Crystal	Space group	Functional	Shear modulus [GPa]	Young's modulus [GPa]
CoFeGe2	P2_1, no. 4	r²SCAN	83	209
B2CaHfO6	R-3, no. 148	r²SCAN	62	159
Cs4BiSb3	P-1	r²SCAN	4	12
MgO32Si16	P2/m, no. 10	r²SCAN	21	47
C18Si17	Cm, no. 8	r²SCAN	205	474
GeRu4SnTaY	P4/mmm, no. 123	r²SCAN	104	266
AlSbO4 (aluminium antimonate)	Cmm2, no. 35	r²SCAN	130	328
BiTl2	P-3m1, no. 164	GGA-PBEsol	10	28